a single Mn adatom on Ir(100)
functional: r2SCAN+rVV10
shortest adatom–Ir bond length at the global-minimum site: 2.60 angstrom
height above the topmost atom of the clean surface at the most stable adsorption site: 1.77 angstrom
net atomic charge from Bader analysis at the most stable site: 0.86 e
absolute Hirshfeld spin moment of the adatom at its most stable site: 4.41 Bohr magnetons